{"formula": "Fe3 Ni1 O12 Sr4", "sg": "Im-3m", "xc": "DFT-r2SCAN", "maximum magnetic moment on an individual atom [μ_B]": 2.91, "saturation magnetisation μ_0M_s [T]": 0.63, "absolute DOS spin polarization at EF [%]": 98, "energy of the lowest non-ferromagnetic order relative to the ferromagnetic state [meV per magnetic atom]": 89.8}
{"formula": "Sb2O3(SO4)2", "sg": "R32", "case": "(0001) surface", "xc": "r2SCAN+rVV10", "ionisation potential from a semi-local functional [eV]": 9.66, "semi-local DFT electron affinity (EA) [eV]": 6.62}
{"formula": "P2 Ru2 Th1", "sg": "Pnma", "xc": "DFT-r2SCAN", "mass density [g/cm^3]": 9.35, "decomposition energy (negative if stable) [meV per atom]": 92, "atomization energy per atom [eV per atom]": 6.11, "total DOS at the Fermi energy [per eV per atom]": 0.50}
{"formula": "Mn2 Pb1 Pd5", "sg": "C2/m", "xc": "DFT-r2SCAN", "magnetic moment [μ_B/atom]": 0.00}